As4O2Se3S in #1 / rVV10 (remark: doubtful: the cell and its end members may not have kept one structure) / alloy formation enthalpy from the P1 parent compounds As2OS2 and As2OSe2: 10.37 meV atom⁻¹
As4O2SeS3 in P1 / HSE06+D3(BJ) (remark: doubtful: the cell and its end members may not have kept one structure) / alloy formation enthalpy from the P1 parent compounds As2OS2 and As2OSe2: 5.521 meV atom⁻¹